{"compound": "EuMnI4", "space_group": "P2/m", "system": "151Eu Mössbauer spectrum", "method": "r2SCAN+rVV10", "Eu Mössbauer isomer shift with respect to EuF3 [mm/s]": -12.5, "Eu quadrupole coupling constant [mm/s]": -5.62, "europium electric field gradient (V_zz) [×10²¹ V/m²]": -4.47, "EFG asymmetry parameter η at the Eu site": 0.11}